Calculated properties

[r2SCAN meta-GGA] Cu6CeO8Br (space group Fm-3m, #225): DOS at the Fermi level = 0.091 per eV per atom
[r2SCAN meta-GGA] CaPtAs (space group I41md): DOS at the Fermi level = 0.30 per eV per atom
[r2SCAN meta-GGA] AlGa2Ag (space group R3m, #160): DOS at the Fermi level = 0.35 per eV per atom
[r2SCAN meta-GGA] CoHf4 (space group I4/m, #87): DOS at the Fermi level = 0.98 per eV per atom
[r2SCAN+rVV10] BaZnBi2 (space group P4/nmm): DOS at the Fermi level = 0.15 per eV per atom
[r2SCAN meta-GGA] Ni2CaSi (space group Pmmn, #59): DOS at the Fermi level = 0.34 per eV per atom
[r2SCAN meta-GGA] Ni2Pd3Cu3 (space group Immm): DOS at the Fermi level = 0.74 per eV per atom
[r2SCAN meta-GGA] Ca2HfPt4Ge3 (space group P-4m2): DOS at the Fermi level = 0.54 per eV per atom
[r2SCAN meta-GGA] Hf6AlP2 (space group P-62m): DOS at the Fermi level = 0.23 per eV per atom
[r2SCAN meta-GGA] Sc4PtSnO (space group Cmcm): DOS at the Fermi level = 0.48 per eV per atom
[r2SCAN meta-GGA] AuPt9Zr2 (space group P4/mmm, #123): DOS at the Fermi level = 0.64 per eV per atom
[r2SCAN meta-GGA] Co10GeB3 (space group Fm-3m, #225): DOS at the Fermi level = 1.08 per eV per atom